| Formula | Symmetry | Functional | Remark | Result |
|---|---|---|---|---|
| Ge3Sc2SeTe5 | R3m | rVV10 | without LO-TO splitting | maximum zone-center phonon frequency (no LO-TO splitting) 239 1/cm |
| RbBaBi | P63/mmc | AM05 | - | lowest optical-branch frequency at the BZ center (negative for an imaginary mode) 51.68 1/cm |
| Sc2S3 | C2/c | r2SCAN | - | average volume per atom 21.3 A^3/atom |
| CoGaGe | F-43m | LDA | - | formation energy -0.25 eV per atom |